First-principles data

Calculations on the Hf(C5H5)3 crystal (molecular crystal, space group P63/m, Z = 2 in the primitive cell) with rev-vdW-DF2 yield a mean Hf-C bond length of 2.555 Å, a smallest intermolecular C–H separation of 2.70 Å, a smallest intermolecular H–H separation of 2.34 Å and a smallest intermolecular C–C separation of 3.54 Å.